Computed values

transition state of the gas-phase oxidative addition Ru(tmm)(CO)2 + N2H4 → Ru(NH2)2(tmm)(CO)2, singlet path; tmm: trimethylenemethane; ωB97X-D3(BJ) (remark: spin-contaminated); N-N distance (breaking bond): 2.07 Å; N-N Mayer bond order (breaking bond): 0.55; Ru-N distance (shorter forming bond): 2.23 Å; Ru-N Mayer bond order (shorter forming bond): 0.45; Ru-N distance (longer forming bond): 2.45 Å; Ru-N Mayer bond order (longer forming bond): 0.40
the transition state of the gas-phase oxidative addition Rh(acac) + N2H4 → Rh(acac)(NH2)2, triplet path; acac: acetylacetonate; ωB97X-D3(BJ); N-N distance (breaking bond): 1.82 Å; N-N Mayer bond order (breaking bond): 0.66; Rh-N distance (shorter forming bond): 1.99 Å; Rh-N Mayer bond order (shorter forming bond): 0.65; Rh-N distance (longer forming bond): 2.11 Å; Rh-N Mayer bond order (longer forming bond): 0.58
reactant complex of the gas-phase oxidative addition CoCp(CO) + N2H4 → Co(NH2)2Cp(CO), spin multiplicity 3; ωB97X-D3(BJ); N-N distance (bond that the reaction breaks): 1.43 Å; N-N Mayer bond order (bond that the reaction breaks): 1.09; Co-N distance (shorter bond that the reaction forms): 2.19 Å; Co-N Mayer bond order (shorter bond that the reaction forms): 0.33; Co-N distance (longer bond that the reaction forms): 3.11 Å; Co-N Mayer bond order (longer bond that the reaction forms): 0.00
transition state for gas-phase oxidative addition of N2H4 to RhCl(CO)2 to give Rh(NH2)2Cl(CO)2, on the singlet potential energy surface; ωB97X-D3(BJ) (remark: spin-contaminated); N-N distance (breaking bond): 2.05 Å; N-N Mayer bond order (breaking bond): 0.55; Rh-N distance (shorter forming bond): 1.98 Å; Rh-N Mayer bond order (shorter forming bond): 0.67; Rh-N distance (longer forming bond): 2.21 Å; Rh-N Mayer bond order (longer forming bond): 0.56